CaIn$_2$Se$_4$ (Cccm, orthorhombic) by r²SCAN+rVV10 -> density 5.07 g/cm³, energy above competing phases 24 meV/atom, cohesive energy 3.73 eV/atom